Calculated properties

Pb3ZrTi2O9 in Pmm2, #25 by DFT-HSE06 => computed band gap 3.39 eV